{"formula": "quartz (silicon(IV) oxide)", "sg": "P3_221", "case": "B_i defect, net spin moment: 0 μB for charge +1, 1 μB for charge 0, metastable defect configuration for charge 0", "xc": "r2SCAN", "remark": "one charge is never the lowest (negative U); from an extrapolated curve; such barriers missed their lab check, and real ones can be far lower", "Eb,n (classical, CC diagram, q = +1 before capture) [eV]": 0.09, "Marcus-theory energy barrier to electron capture, initial charge +1 [eV]": 0.09, "Marcus barrier for valence-band hole capture by the 0 charge state [eV]": 2.39}
{"formula": "amorphous HfO2 with 6.7 F per nm²", "case": "surface Hf atom (bonded to 5 F and 2 O; 1.7 Å below the adsorbate-free surface's top heavy atom) beside reacted XeF2 (split into Xe (with no bond to the surface) and 2 × F (on Hf)), coverage 0.84 per nm²", "xc": "r2SCAN on r2SCAN+rVV10 geometries", "remark": "one small patch, and a learned potential made the glass; the surface is metastable, as it has a lower form; other products may be lower", "atoms-in-molecules (AIM) charge on Hf in the ground state [e]": 2.77, "Bader charge on Hf in the core-hole state, including the charge of the hole [e]": 2.98}